Computed values

* PtK₂Br₆ in No. 128, biaxially strained by +0.75% in the (001) plane: GGA-PBEsol lattice strain Δd/d_0 of the (001) planes -0.748 %
* Pd₅MnAs in No. 123, biaxially strained by -3% in the (001) plane: GGA-PBEsol (remark: not the ground state) lattice strain Δd/d_0 of the (001) planes 3.699 %
* Au₆NiPd in No. 139, biaxially strained by +2% in the (001) plane: r²SCAN lattice strain Δd/d_0 of the (001) planes -3.452 %
* Fe5Co2Pd in I-4m2, +1.5% biaxial strain in the (001) plane: GGA-PBEsol lattice strain Δd/d_0 of the (001) planes -2.187 %